With PET-OMAD-S (machine-learned potential), we obtain for GePb2Si2 (R-3m) an E_f of 0.3 eV per atom.
Calculations on In4S4SeTe (C2/m) with PBEsol yield a G_VRH of 22.57 GPa, a Young's modulus (Voigt–Reuss–Hill average) of 58.42 GPa, a Poisson's ratio (Voigt–Reuss–Hill average) of 0.294, a polycrystalline longitudinal sound velocity of 3.880 km s⁻¹, a vt (polycrystal) of 2.096 km s⁻¹ and a Debye temperature (elastic) of 236.1 K.
With Stillinger-Weber (force field), we obtain for S2TeZn3 (R3m) a min. optical phonon freq. at Γ (imag. as negative) of 68.46 cm-1.
Calculations on O4PTl (I-4) with HSE06 (remark: doubtful: it relaxed to a cell whose proportions differ from the given one's by over 8%) yield an E_f of -1.7 eV per atom.